[rev-vdW-DF2] α-cristobalite SiO2(101) slab bearing 4.9 single silanols (≡Si-OH) per square nanometer of surface, band of the N-H stretch of hydrogen-bonded NH2 bonded to Mo (one mode per cell) at the reacting site after the step O-MoOCl3* + NH3 → O-MoOCl2(NH2)* + HCl (earlier: MoOCl4 binds at O-H and loses Cl as HCl), 1.6 nm² per periodic cell (remark: the product may have lower forms): average length of the stretching bonds = 1.036 angstrom
[rev-vdW-DF2] Si(100)-(2×1)-H phase with all dimers doubly occupied as H–Si–Si–H, band of the C-O stretch of O bonded to C and Ir (mixed with the C-C stretch of CH bonded to two C; the higher in wavenumber of 2 such; 2 modes per cell) at the reacting site after the step Si-H* + Ir(acac)3 → Si-Ir(acac)2* + Hacac, 1.2 nm² per periodic cell (remark: the product may have lower forms): average length of the stretching bonds = 1.291 angstrom
[DFT (PBEsol)] OH-terminated amorphous InGaZnO4 (6.9 OH nm⁻²), band of the Si-H stretch of SiH2 bonded to two O (2 modes per cell) at the reacting site after the step O-SiH2(NHtBu)* + H2O → O-SiH2(OH)* + tBuNH2 (earlier: SiH2(NHtBu)2 binds at O-H and loses NHtBu as tBuNH2), 1.2 nm² per periodic cell (remark: one small patch, and a learned potential made the glass; the product may have lower forms): average length of the stretching bonds = 1.495 angstrom